DFT results

According to rev-vdW-DF2, splitting of Al(CH3)2F* into co-products Al(CH3)F* and CH3* on the (111) face of rhodium (remark: this method puts whole depositions too far uphill) has a ΔEr (each adsorbed species calculated separately) of -0.21 eV.

At the rev-vdW-DF2//r²SCAN+rVV10 level, the reaction O-H* + HfCp(NMe2)3 → O-Hf(C5H5)(NMe2)2* + HNMe2 (HfCp(NMe2)3 = (cyclopentadienyl)tris(dimethylamido)hafnium) at a full inhibitor layer of butyl(dimethylamino)dimethylsilane (bound by SiMe2(nBu)(NMe2) + H* → SiC6H15* + C2H7N; 2.1 per nm²) on amorphous SiO2 with 4.1 OH per nm² (1.45 nm² cell) (remark: not checked against measurements; a spectator ligand has slipped on or left its metal; one patch of a glass that a learned potential made; the slab has a lower form) shows a reaction energy from the separated reactants to the adsorbed products of 0.24 eV.

According to r²SCAN+rVV10, the etch step CCl4(g) → CCl2 (on 2 Ni) + 2 Cl (each on 1 Si), where the CCl2 is held only through its Cl, with no bond from its C to the surface (CCl4 breaking its C-Cl bond) on NiSi(010) surface without adsorbates (Pnma indexing, shortest axis b) (A = 1.13 nm² per surface cell) (remark: not checked against measurements; a far lower form of the product probably exists; a structure isn't fully relaxed; the surface is metastable, as it has a lower form) has a product energy with respect to the separated reactants of -2.41 eV.

According to r²SCAN+rVV10//rev-vdW-DF2, the decomposition of adsorbed cyclo[CH(SiCl3)CHCHCHCH] into the adsorbates cyclo[CH(SiCl2)CHCHCHCH] and Cl on ScSi(010) terminated by Sc and Si (unit cell with c < a < b) (remark: not checked against measurements; the program warned about an electronic state) has a ΔEr (each adsorbed species calculated separately) of -2.45 eV.